| crystal | symmetry | system | theory | lowest principal value of the elastic dipole (positive if it expands the crystal) (charge 0) [eV] | middle principal value of the elastic dipole (positive if it expands the crystal) (charge 0) [eV] | highest principal value of the elastic dipole (positive if it expands the crystal) (charge 0) [eV] |
|---|---|---|---|---|---|---|
| diamond cubic Si | #227 | cobalt-gallium pair (Co_i–Ga_Si), energetically preferred configuration in each charge state | hybrid DFT (HSE06) | 3.8 | 3.8 | 5.0 |